Computed values

| crystal | symmetry | system | method | remark | result |
|---|---|---|---|---|---|
| dipotassium yttrium pentafluoride | Pnma | n-type carriers | r2SCAN + spin-orbit coupling | - | max. power factor/τ (T = 300 K) 3.1 ×10¹⁰ W/(m K² s); max. power factor/τ (T = 600 K) 8.8 ×10¹⁰ W/(m K² s); max. power factor/τ (T = 900 K) 15 ×10¹⁰ W/(m K² s) |
| FeGaLa2O6 | P21/c | - | r2SCAN+U | - | one-dimensional r.m.s. amplitude of vibration of lanthanum atoms at 298 K 0.072 Å; one-dimensional r.m.s. amplitude of vibration of iron atoms at 298 K 0.062 Å; one-dimensional r.m.s. amplitude of vibration of gallium atoms at 298 K 0.059 Å; one-dimensional r.m.s. amplitude of vibration of oxygen atoms at 298 K 0.082 Å |
| B6Rh8Sr3 | Fmmm | n-type carriers | r2SCAN + spin-orbit coupling | The undoped crystal's own electrons and holes change the coefficient by 10 μV/K or more up to 10²¹ per cm³ at 300 K, up to 10²¹ at 600 K and up to 10²¹ at 900 K, and the second set's often at heavier doping and lower temperature too. Those values, of which some even have their sign reversed, hang on the overlap, and on giving electrons and holes the same relaxation time. r2SCAN can close a real gap. HSE06 gives these bands no gap | 600 K Seebeck coefficient when doped to 1e+18 carriers per cubic centimeter 2 uV/K; 600 K Seebeck coefficient when doped to 1e+19 carriers per cubic centimeter 2 uV/K; 600 K Seebeck coefficient when doped to 1e+20 carriers per cubic centimeter 3 uV/K; 600 K Seebeck coefficient when doped to 1e+21 carriers per cubic centimeter 7 uV/K |
| Ca2Li4MgN6Si2 | C2/m | - | DFT-r2SCAN | - | F_vib(50 K) 82 meV atom⁻¹; F_vib(100 K) 82 meV atom⁻¹; F_vib(200 K) 77 meV atom⁻¹; F_vib(298 K) 66 meV atom⁻¹; F_vib(600 K) -1 meV atom⁻¹; F_vib(1000 K) -142 meV atom⁻¹ |
| GeK2Se3 | P-1 | - | r2SCAN+rVV10 and r2SCAN | - | electron Fröhlich coupling constant 3.23; binding energy of the electron polaron 67 meV; e⁻ polaron eff. mass 2.6 mₑ; Fröhlich polaron coupling constant for holes 4.08; E_bind of the hole polaron 88 meV; hole polaron effective mass 6.8 mₑ |
| Ag2AsBiSe4 | Imma | - | DFT-r2SCAN | has imaginary modes | most imaginary phonon frequency -118 1/cm |
| La4Mn5Si4O22 | C2/m | - | r2SCAN+U | - | ΔE_hull 0.0 meV atom⁻¹; crystallographic density Dx 5.13 g/cm3 |
| MgHg2Cd2Te5 | I-4m2 | - | r2SCAN + spin-orbit coupling | The undoped crystal's own electrons and holes change the coefficient by 10 μV/K or more up to 10¹⁸ per cm³ at 600 K and up to 10¹⁹ at 900 K, and the second set's often at heavier doping and lower temperature too. Those values, of which some even have their sign reversed, hang on the gap, and on giving electrons and holes the same relaxation time. r2SCAN usually makes a gap too narrow. HSE06 gives these bands a gap of 0.77 eV | undoped conductivity σ divided by scattering time τ at 300 K 0.00013 ×10¹⁸ per Ω m s; undoped conductivity σ divided by scattering time τ at 600 K 0.033 ×10¹⁸ per Ω m s; undoped conductivity σ divided by scattering time τ at 900 K 0.25 ×10¹⁸ per Ω m s |
| disilver dimolybdate | P-1 | - | DFT-r2SCAN | - | ΔE_hull 0.0 meV atom⁻¹; energy of cohesion 4.95 eV atom⁻¹; crystallographic density Dx 5.90 g/cm3 |
| CdBeTe2 | Cm | - | r2SCAN + spin-orbit coupling | - | intrinsic electrical conductivity in the most conductive direction divided by the relaxation time at 900 K 4.8e-05 ×10¹⁸ per Ω m s; intrinsic conductivity per relaxation time σ/τ at 900 K along the second most conductive axis 4.4e-05 ×10¹⁸ per Ω m s; electrical conductivity divided by relaxation time (undoped, third-best conducting axis, 900 K) 1.2e-05 ×10¹⁸ per Ω m s |
| Mg2Sn2As3P | C2 | - | DFT-r2SCAN | - | refractive index for polarisation parallel to the b-axis 2.996; index of refraction (polarization at polar angle 23° from z, azimuth 180° from x) 3.000; index of refraction (polarization at polar angle 67° from z, azimuth 0° from x) 3.114 |
| tetragonal thallium monoselenide | I4/mcm | hole-type charge carriers | r2SCAN + spin-orbit coupling | The undoped crystal's own electrons and holes change the coefficient by 10 μV/K or more up to 10¹⁸ per cm³ at 300 K, up to 10¹⁹ at 600 K and up to 10²⁰ at 900 K, and the second set's often at heavier doping and lower temperature too. Those values, of which some even have their sign reversed, hang on the gap, and on giving electrons and holes the same relaxation time. r2SCAN usually makes a gap too narrow. HSE06 gives these bands a gap of 0.44 eV | 300 K Seebeck coefficient when doped to 1e+18 carriers per cubic centimeter 58 uV/K; 300 K Seebeck coefficient when doped to 1e+19 carriers per cubic centimeter 200 uV/K; 300 K Seebeck coefficient when doped to 1e+20 carriers per cubic centimeter 65 uV/K |